DFT results

NbCl5 adsorbed on bare Cu(111), coverage 1.14 per nm², intact
functional: r2SCAN+rVV10
shortest bond from adsorbate Nb to surface Cu: 2.62 Å
shortest bond from adsorbate Cl to surface Cu: 2.35 Å
largest change in Nb-Cl bond length on adsorption: 0.284 Å